DFT results

At the SevenNet-0 (machine-learned potential) level, Cu5In3 [P-6m2] (remark: without LO-TO splitting) shows a highest optical phonon frequency at Γ of 211 1/cm.
According to PBE+U, SrCr2Nb2O9 [Cmc21] has a net magnetization of 0.43 μ_B/atom.
According to r2SCANh, CuMnO2 [P-1] has a net magnetization of 0.00 μ_B/atom.
At the r²SCAN level, Pb2SnZrO6 [P4/mmm] shows a conduction-band effective mass of 0.30 m₀.
According to HSE06@PBE, In3GaSe4 [Cm] has a calculated E_gap of 0.90 eV.
At the PET-OMAD-S (machine-learned potential) level, ZrCd2 [I4/mmm] ((001) in-plane biaxial strain of -1.5%) shows an atomic volume of 20.1 Å^3/atom.
According to GGA-PBE, AlBNAs [R3m] has an atomic volume of 12.7 Å^3/atom.
At the SevenNet-l3i5 (machine-learned potential) level, Mg2Al5 [I4/mmm] shows a bulk elastic modulus of 57 GPa.
At the PBE+U level, MnCr2Se2O10 [C2/m] shows a unit cell dimension a of 8.943 Å, a b-axis lattice constant of 5.932 Å, a c-axis lattice parameter of 8.057 Å and a lattice angle β of the conventional cell of 105.8 deg.
According to rigid-ion Morse (force field), ecandrewsite (zinc metatitanate) (uniaxial strain ∥ [11-20]: +0.8%) has a ΔE vs. the undeformed cell of 0.514 meV/atom and a uniaxial stress σ (positive in tension) of 1.987 GPa.
At the GGA-PBEsol level, Sr2Ca2As2O [Imm2] (on the lattice of Sr2Ca2Sb2O) (remark: without LO-TO splitting) shows a highest optical phonon frequency at Γ of 337 1/cm.
According to GGA-PBEsol, rhombohedral perovskite lanthanum aluminium oxide (at 6 GPa) (remark: without LO-TO splitting) has a highest optical phonon frequency at Γ of 790 1/cm.
According to HSEsol, GeTiO4 [P21] has a calculated lowest direct bandgap of 6.093 eV.
According to optB88-vdW, Ba2TiSnO6 [P4/mmm] ((001) in-plane biaxial strain of +1.6%) has an atomic volume of 13.9 Å^3/atom.
According to GGA-PBE, MoFe2B4 [Immm] ((100) in-plane biaxial strain of +1.5%) has a density of states within about 0.2 eV of the Fermi energy of 0.512 states/eV per atom, a spin polarization near the Fermi level of -59.63 %, a maximum local spin moment of 0.775 Bohr magnetons, a ΔE vs. the undeformed cell of 6.549 meV/atom and an average of the two in-plane principal stresses (tension taken as positive) of 8.538 GPa.
At the GGA-PBEsol level, MgCd5Se5Te [Cm] shows a formation energy per atom of -0.63 eV/atom.
At the PBE0 level, AlB3N4 [Imm2] shows a calculated E_gap of 5.01 eV.
According to PET-OMAD-S (machine-learned potential), Al6NP3Sb2 [P3m1] (at 1.5 GPa) has an atomic volume of 20.7 Å^3/atom.
According to GGA-PBEsol, an ultrathin sheet of CaCuCl4 has a lowest q = 0 optical phonon frequency ν_opt (minus sign if imaginary) of -154.9 1/cm.
At the PW91 level, Heusler MnRh2Sn shows a density of states within about 0.2 eV of the Fermi energy of 0.499 states/eV per atom, an average vF of 4.201 10⁵ m/s, a spin polarization near the Fermi level of 10.21 % and a maximum local spin moment of 3.707 Bohr magnetons.
At the PET-MAD-S 1.6 (machine-learned potential) level, Tl2HgBiF6 [Fm-3m] shows a lowest q = 0 optical phonon frequency ν_opt (minus sign if imaginary) of -103.3 1/cm.
At the r²SCAN level, Cs2SnI6 [Fm-3m] shows a formation energy per atom of -1.24 eV/atom.
At the r2SCAN+D3(BJ) level, SnBr4 [P21/c] (at 6 GPa) shows a largest Br–ligand distance in the first coordination shell of 2.437 Å and a relative change in volume ΔV/V0 of -25.01 %.
At the HSE06@PBE level, Y2TaNbO8 [P-4m2] (-1.5% equibiaxial strain in (100), other strain components zero) shows a calculated E_gap of 3.93 eV.